Simulation summary

clean RuAl(110) surface, surface Al atom (bonded to 6 Ru and 2 Al, and to Ta of the adsorbate; 0.3 Å below the adsorbate-free surface's top heavy atom) beside intact adsorbed TaCl5, coverage 1.00 per nm²; r2SCAN+rVV10 (remark: at best metastable, as a reacted form is lower); shortest Al–Ru bond: 2.40 Å; longest Al-Ru bond distance: 2.57 Å; bonded Al–Al distance: 2.74 Å; Al–Ta(ads) bond length: 2.62 Å